Ru3Nb5O16 [P-421m]; r2SCAN; formation energy: -2.34 eV per atom
Ba3PtV4(PO4)8 [P1]; r2SCAN+U; formation energy: -2.61 eV per atom
CoIr$_3$Tc$_6$ [P2$_1$/m, monoclinic]; r2SCAN; formation energy: -0.22 eV per atom
Al$_8$B$_{12}$Hf$_9$ [P$\bar{3}$m1, trigonal]; r2SCAN; formation energy: -0.71 eV per atom
H$_2$NaO$_4$Sb [P$\bar{1}$, triclinic]; r2SCAN+rVV10; formation energy: -1.52 eV per atom
As$_2$Ga$_4$O$_9$ [P2/m, monoclinic]; r2SCAN; formation energy: -1.77 eV per atom
NiZn$_2$ [P6$_3$/mmc, hexagonal]; r2SCAN; formation energy: -0.14 eV per atom
N$_{19}$Ti$_{16}$ [Pmm2, orthorhombic], non-spin-polarized; r2SCAN; formation energy: -1.71 eV per atom
Co$_{15}$Ga$_{16}$Sn [Fm$\bar{3}$m, cubic]; r2SCAN; formation energy: -0.08 eV per atom
Cs7SiAs7S15 [P1]; r2SCAN+rVV10; formation energy: -0.79 eV per atom
CoI$_3$Y$_3$ [I4$_1$32, cubic], non-spin-polarized; r2SCAN+rVV10; formation energy: -0.98 eV per atom
lanthanum oxytelluride (La$_2$O$_2$Te) [Amm2, orthorhombic]; r2SCAN; formation energy: -3.25 eV per atom